monoclinic La6RuIr2 intermetallic (P21/c) | r²SCAN | magnitude of CQ(Ir): 425 MHz | max. NQR freq. (Ir): 214 MHz
cubic indium nitride InN (F-43m), Mn at the In position (Mn_{In}), assuming phase equilibrium with the bulk decomposition products | r2SCAN with HSE06 band edges (remark: further charges may be stable) | E_f(q = +2, EF = E_VBM): -0.44 eV
tetragonal YPd2Au4 intermetallic (I4/mmm) | r²SCAN | electric field gradient (EFG) Vzz at gold nuclei: 20.3 ×10²¹ V/m² | electric field gradient asymmetry η at the gold nucleus: 0.76 | magnitude of CQ(Au): 268 MHz | max. NQR freq. (Au): 146 MHz
monoclinic BaAs2O6 (C2/c), W at the As position (W_{As}), Wyckoff 4e, x = 0, y = 0.69, z = 0.25 | r2SCAN with HSE06 band edges | (+1/-1) thermodynamic transition level above the valence band edge: 3.28 eV | (+1/-1) thermodynamic transition level below the conduction band edge: 1.72 eV
trigonal potassium mercury manganese chloride K3HgMn2Cl9 (P-3m1) | r2SCAN+SOC | manganese orbital moment m_orb for S ∥ c: 0.004 μB | local orbital moment on Mn for spin quantisation along the a axis: 0.004 μB
monoclinic copper gold fluoride CuAuF6 (P21/c), 197Au Mössbauer effect | r²SCAN | Au quadrupole splitting: -1.29 mm/s | electric field gradient (EFG) Vzz at gold nuclei: -12.1 ×10²¹ V/m² | electric field gradient asymmetry η at the gold nucleus: 0.14
Ti3GeO8 (C222), Nb on Ti's site, site 4k at 0.25 0.25 0.75 | DD-RSH-CAM (remark: further charges may be stable) | (+1/0) thermodynamic transition level below the conduction band edge: 0.40 eV
triclinic FeMo2O8(O2) (P-1) | r2SCAN+rVV10 | calculated energy gap: 1.08 eV
α-quartz GeO2, defect pair of Y at the Ge position and P at the Ge position (Y_{Ge}–P_{Ge}) | PBE0 (remark: Y_Ge can rearrange into a lower defect) | Eb (positive means attraction) for P_{Ge}^{•} + Y_{Ge}^{×} → (P_{Ge}-Y_{Ge})^{•}: 0.87 eV | Eb (positive means attraction) for P_{Ge}^{•} + Y_{Ge}′ → (P_{Ge}-Y_{Ge})^{×}: 1.35 eV
orthorhombic rubidium potassium gold arsenide RbKAuAs (Ama2) | r2SCAN+rVV10 | electric field gradient (EFG) Vzz at gold nuclei: -51.4 ×10²¹ V/m² | electric field gradient asymmetry η at the gold nucleus: 0.11 | magnitude of CQ(Au): 680 MHz | max. NQR freq. (Au): 341 MHz
defect spinel Zn2Ti3O8, free holes | r2SCAN+SOC | (S²σ/τ)_max at T = 600 K: 17 ×10¹⁰ W/(m K² s) | (S²σ/τ)_max at T = 900 K: 18 ×10¹⁰ W/(m K² s)
Cu4In3AlSe8 (P1) | r²SCAN | root-mean-square displacement of Cu along one axis at 298 K: 0.137 Å | root-mean-square displacement of In along one axis at 298 K: 0.111 Å | root-mean-square displacement of Al along one axis at 298 K: 0.101 Å | root-mean-square displacement of Se along one axis at 298 K: 0.103 Å
trigonal gold niobium selenide AuNb2Se4 (P3m1), 197Au Mössbauer effect | r2SCAN+rVV10 | Au quadrupole splitting: -1.88 mm/s | electric field gradient (EFG) Vzz at gold nuclei: -17.8 ×10²¹ V/m² | electric field gradient asymmetry η at the gold nucleus: 0.00
TlCe2S6 (Immm) | HSE06 | maximum absolute site-projected moment within Ce spheres: 0.98 μB
tetragonal Sc3IrGa2 intermetallic (P4/mmm), 193Ir Mössbauer effect | r²SCAN | Ir quadrupole splitting: -0.78 mm/s | electric field gradient (EFG) Vzz at iridium nuclei: -5.08 ×10²¹ V/m² | electric field gradient asymmetry η at the iridium nucleus: 0.00
rhombohedral RhIr2Sn4 intermetallic (R-3m), 193Ir Mössbauer effect | r²SCAN | Ir quadrupole splitting: -3.53 mm/s | electric field gradient (EFG) Vzz at iridium nuclei: -22.9 ×10²¹ V/m² | electric field gradient asymmetry η at the iridium nucleus: 0.00
monoclinic Fe4Rh3Pd2 intermetallic (C2/m) | r2SCAN+SOC | orbital moment of Pd with magnetisation in the [−0.86 0 1] direction: 0.040 μB | orbital moment of Pd with magnetisation in the [1 0 0.91] direction: 0.035 μB
hexagonal lanthanum cobalt boride LaCo3B2 (P6/mmm) | r2SCAN+SOC | cobalt orbital moment m_orb for S ∥ c: 0.024 μB
orthorhombic yttrium cobalt sulfide Y2CoS (Cmcm) | r2SCAN+SOC | MCA constant: 0.065 MJ/m³ | magnetic anisotropy ΔE: 0.035 meV per magnetic atom
monoclinic Ir2Cu3Zn4 intermetallic (C2/m), 193Ir Mössbauer effect | r²SCAN | Ir quadrupole splitting: -1.65 mm/s | electric field gradient (EFG) Vzz at iridium nuclei: -9.75 ×10²¹ V/m² | electric field gradient asymmetry η at the iridium nucleus: 0.77
triclinic C14H28MnN6O4S2 (P-1) | r2SCAN+SOC | MCA constant: 0.0013 MJ/m³ | magnetic anisotropy ΔE: 0.0042 meV per magnetic atom
tetragonal GdTeCl (P4/nmm) | r2SCAN+SOC | local orbital moment on Gd for spin quantisation along the a axis: 0.024 μB
P42/mnm V8N(100) on Im-3m W(100) | r2SCAN+rVV10 (remark: the work of separation and contact potential missed their lab checks) | contact potential difference Φ(film) − Φ(substrate): -0.76 eV
monoclinic TeO3 (C2/m), free holes | HSE06+SOC | (S²σ/τ)_max at T = 300 K: 21 ×10¹⁰ W/(m K² s) | (S²σ/τ)_max at T = 600 K: 32 ×10¹⁰ W/(m K² s) | (S²σ/τ)_max at T = 900 K: 34 ×10¹⁰ W/(m K² s)